Simulation summary

A neutral vacancy on the calcium sublattice (V_Ca) in InRh2Ca2 [Immm] was studied in DFT-r2SCAN, where its ΔM_tot per vacancy equals 0.00 Bohr magnetons.
Within DFT-r2SCAN, a neutral vacancy on the zinc sublattice (V_Zn) in Be3Zn4Si3O12 [P-43n] is found to have a ΔM_tot per vacancy of 0.00 Bohr magnetons.
Within r2SCAN+rVV10, a neutral S vacancy in Ca6Bi2S9 [P-31m] is found to have a ΔM_tot per vacancy of 0.00 Bohr magnetons.
Within DFT-r2SCAN, a neutral Se vacancy in Y2ZnSe4 [R-3m] is found to have a ΔM_tot per vacancy of 0.00 Bohr magnetons.
Within r2SCAN+U, a neutral O vacancy in CoGeO3 [C2/c] is found to have a ΔM_tot per vacancy of 0.00 Bohr magnetons.
Within r2SCAN+U, a neutral vacancy on the oxygen sublattice (V_O) in Al6Co2BeO12 [P-3m1] is found to have a ΔM_tot per vacancy of 0.00 Bohr magnetons.
Within r2SCAN+U, a neutral vacancy on the oxygen sublattice (V_O) in NbNiBa2O6 [P6_3mc] is found to have a ΔM_tot per vacancy of 0.00 Bohr magnetons.
A neutral S vacancy in CaPbS2 [I41/amd] was studied in r2SCAN+rVV10, where its ΔM_tot per vacancy equals 0.00 Bohr magnetons.